DFT results

Calculations on the (110) surface of BaPdIn [C2/m] (8.8 Å thick layer) with HSE06 hybrid DFT yield a computed E_gap of 0.00 eV. Calculations on the (110) surface of MnCo2Al3 [P4/mmm] (4.0 Å film) with HSE12s yield a net magnetization of 1.24 μB per atom. With PET-OMat-S (machine-learned potential), we obtain for a neutral W vacancy (site 2 of 3) in TaW3Mo3N7 [Cm] (42-atom cell, from the pure elements) a formation enthalpy of -1.51 eV. With rVV10, we obtain for the neutral vanadium vacancy (8-fold site) in V3Au2 [I4/mmm] (25-site supercell) a N(E) within ~0.4 eV of EF of 0.923 states/eV per atom. Calculations on Mg5HfAu6 [C2/m] with r²SCAN+SOC (remark: doubtful: it includes the strain energy of another functional's geometry) yield a formation energy from the elements of -0.60 eV atom⁻¹. Calculations on La2Pd3AgP4 [P-4m2] with r2SCAN meta-GGA yield a unit-cell edge length a of 4.366 Å and a length of lattice vector c of 9.692 Å. With HSE06 hybrid DFT, we obtain for the neutral O vacancy (site 6 of 6) in Gd5V2O12 [C2] (38-site supercell) a computed ε(lowest unoccupied) − ε(highest occupied) of 2.134 eV, a net spin magnetization integrated over the cell of 74 μ_B and a largest single-site spin moment (m_max) of 6.933 μ_B. Calculations on Te incorporated on the Mg sublattice in MgC2 [P42/mnm] (substitution level 1/8) with SevenNet-l3i5 (machine-learned potential) yield a substitution energy of 3.34 eV. Calculations on Tl incorporated on the Sn sublattice in beta-SnTe (substitution level 1/16) with SevenNet-l3i5 (machine-learned potential) yield a substitution energy of -0.08 eV. Calculations on a neutral Te-on-Cd antisite (next to 2 Se and 2 Te) in Cd2Hg2SeTe3 [Amm2] (32-site supercell) with DFT (PBEsol) yield a net spin magnetization integrated over the cell of 1.926 μ_B and a largest single-site spin moment (m_max) of 0.605 μ_B. With r2SCAN meta-GGA, we obtain for Hg incorporated on the Al sublattice in SrTiPt2Al [I-4m2] (substitution level 1/5) a unit-cell edge length a of 4.218 Å, a length of lattice vector c of 11.51 Å, an average of the 4 shortest interatomic distances from the doping site of 2.795 Å and an atomic volume change ΔΩ/Ω0 of 1.136 %. Calculations on the (001) surface of IrBiP [P21/c] (8.8 Å thick layer) with HSE06 hybrid DFT (remark: doubtful: it includes the strain energy of another functional's geometry) yield a surface energy σ of 1.24 J m-2. With DFT (PBEsol), we obtain for a (110)-oriented film of Hf3RuZn2 (~9 Å thick) a N(E) within ~0.2 eV of EF of 0.735 states/eV per atom. Calculations on the (10-11) surface of Ir4Rh [R-3m] (9.3 Å thick layer) with r²SCAN+SOC (remark: doubtful: it includes the strain energy of another functional's geometry) yield a surface energy σ of 2.97 J m-2. With r²SCAN+rVV10+SOC, we obtain for Sb incorporated on the Sn sublattice (site 2 of 3) in Ba2Rh3IrSn4 [P-4m2] (substitution level 1/16) (remark: doubtful: it includes the strain energy of another functional's geometry) a substitution energy of -0.23 eV. With DFT (PBEsol), we obtain for Fe3Al2Si [P-3m1] a N(E) within ~0.4 eV of EF of 0.921 states/eV per atom, a DOS spin polarization near EF of -28.58 % and a largest single-site spin moment (m_max) of 0.360 μ_B. With HSE06 hybrid DFT, we obtain for the (0001) surface of Au2Sb [P63/mmc] (8.6 Å film) a N(E) within ~0.2 eV of EF of 0.300 states/eV per atom. With optB88-vdW, we obtain for Hf4InTe8 [R-3m] a N(E) within ~0.4 eV of EF of 0.352 states/eV per atom. With r2SCAN meta-GGA, we obtain for a neutral Te-on-Cr antisite in CsCrTe2 [R-3m] (28-site supercell) a mean outward NN displacement Δr around the defect of 0.218 Å and a max. displacement of host atoms of 0.227 Å. With rev-vdW-DF2, we obtain for Se incorporated on the Br sublattice in HfVBr6 [P-31m] (substitution level 1/18) a net spin magnetization integrated over the cell of 7.999 μ_B and a largest single-site spin moment (m_max) of 2.432 μ_B. With DFT (PBEsol), we obtain for the neutral Se vacancy (site 2 of 2) in Sc4SiSe3 [I4/mmm] (32-atom simulation cell, with respect to the elemental phases) a formation enthalpy of 3.97 eV. With DFT (PBEsol), we obtain for Cs2BiF6 [Fm-3m] a computed E_gap of 0.00 eV. With BLYP, we obtain for the (10-10) surface of Sc4RhCu2Ga [R-3m] (4.0 Å thick layer) an E_vac − EF of 2.33 eV. Calculations on Ti2PdSi2 [P4/mbm] with r2SCAN meta-GGA yield a N(E) within ~0.2 eV of EF of 0.483 states/eV per atom.